LaGaOSe2 (space group Pca21) / r2SCAN meta-GGA / average volume per atom 22.0 Å^3/atom
Cu8Ru (space group I4/mmm, no. 139), at a pressure of 12 GPa / r2SCAN+SOC / average volume per atom 11.1 Å^3/atom
Fe2As2O7 (space group C2/m, no. 12) / CHGNet 0.3.0 (machine-learned potential) (remark: doubtful: it relaxed to a cell whose proportions differ from the given one's by over 8%) / average volume per atom 12.7 Å^3/atom
In3Te4 (space group R-3m, no. 166), +1.5% uniaxial strain parallel to [1-100] / HSE06+D3(BJ) / average volume per atom 29.2 Å^3/atom